Task: estimate the rev-vdW-DF2//r2SCAN+rVV10 result for the reaction OH* + phenol → OPh* + H2O (surface group's replacement) on OH-terminated α-cristobalite SiO<sub>2</sub>(101) with 4.9 OH nm⁻² as single silanols (1.63 nm² supercell) (remark: not checked against measurements).
Answer: initial-state adsorption energy ΔE<sub>ads</sub> (negative if energetically favourable) -0.88 eV, reaction energy from separated reactants to separated products -0.01 eV, overall reaction energy at the most favourable site found (isolated reactants → isolated products) -0.12 eV, net energy change for adsorption plus surface reaction, starting from separated reactants and excluding product desorption -0.38 eV and energy of desorption of the volatile reaction product 0.37 eV